| compound | method | remark | formation energy (against HCl(g), SiH4(g) and H2(g)) [eV] |
|---|---|---|---|
| SiHCl2 adsorbed on Si-terminated tetragonal MoSi2(112) | r²SCAN+rVV10//rev-vdW-DF2 | the same calculation in rev-vdW-DF2 missed its lab check; some starts fell apart, so it may be short-lived | -2.74 |